## AgSbS (Pnma)
HSEsol results
computed smallest direct gap: 0.790 eV